Within r2SCAN meta-GGA, the vacancy-Si pair (V<sub>As</sub>–Si<sub>Ga</sub>) in zincblende gallium arsenide in F-43m (total spin moment of 0 μB in the +2 charge state and 1 μB in the +1 charge state, with a metastable structure in the +2 charge state) (remark: one charge is never the lowest (negative U); the pair isn't bound at some charges; such energies were too low in their lab check) is found to have a vertical emission energy if radiative (electron capture at charge +2) of 0.24 eV and a vertical photoionization energy (hole release from charge +2) of 0.72 eV. Within DFT-LDA, Hf<sub>0.5</sub>Zr<sub>0.5</sub>O<sub>2</sub> in the antipolar Pbca structure with a cation-site Sn doping level of 18.8% (cell and ions relaxed to zero stress, single Hf<sub>13</sub>Zr<sub>13</sub>Sn<sub>6</sub>O<sub>64</sub> SQS cell) (remark: not checked against measurements) is found to have an energy relative to the polar Pca21 phase of -12.6 meV per formula unit. Within rev-vdW-DF2, Ru(CH3C(O)CHC(CH2)O)(acac)(CO)2 adsorbed on Ru(10-11) (acac: acetylacetonate) (remark: this method missed its lab check) is found to have a formation energy (against Ru(s), CH4(g), H2O(g) and H2(g)) of 9.63 eV. Within r2SCAN meta-GGA, an In atom (bonded to 7 O; to 6 O without the defect; 2.71 Å from the defect) at interstitial H (charge -1; as a hydroxyl; nearest metals Ga at 2.4 Å, In at 2.7 Å, In at 2.7 Å, In at 2.8 Å and In at 2.8 Å) in amorphous In-Ga-Zn oxide (In:Ga:Zn = 2:1:1) (remark: such values missed their lab check, which had only other elements; a learned potential made the glass; metals trap two of the electrons, and in HSE06 such forms are almost never as stable as charge +1) is found to have a quadrupole coupling C_Q of ¹¹⁵In of -144 MHz and a field-gradient asymmetry η of 0.61. Within HSE06 (relaxed in HSE06), substitutional N at the O site in amorphous InGaZnO<sub>4</sub> (original O-site coordination: 1 Zn + 3 In at 1.91, 2.09, 2.18 and 2.27 Å, respectively) (remark: a learned potential made the glass; not checked against measurements, and a related check on crystals missed; one site in one model) is found to have a reaction energy of filling the O vacancy (negative if favourable) (from ½N2, charge 0 when empty and -1 when filled, Fermi level at the conduction band minimum) of 0.17 eV and a reaction energy of filling the O vacancy (negative if favourable) (from ½N2, charge +2 when empty and -1 when filled, Fermi level at the conduction band minimum) of -1.20 eV. gaseous Fe(CO)⁺ (quartet, cation of: carbonyliron) was studied in ωB97X-D3(BJ), where its Hirshfeld charge on the Fe atom equals 0.79 e, its Hirshfeld charge on the carbonyl ligand equals 0.21 e, its Hirshfeld spin population on the Fe atom equals 3.01 and its Hirshfeld spin population on the carbonyl ligand equals -0.01. Within PBEsol + defect scattering theory, the Ni self-interstitial (Ni<sub>i</sub>) in nickel monosilicide in Pnma (remark: not checked against measurements) is found to have a residual resistivity in the dilute limit (averaged over directions) of 3.69 μΩ cm per at.%. Within DFT (PBEsol), CsCl-type RhTi (crystal structure from r2SCAN) (remark: the lattice has imaginary phonons at 295 K in one or more functionals) is found to have a mean Fermi velocity of 4.06 ×10⁵ m/s.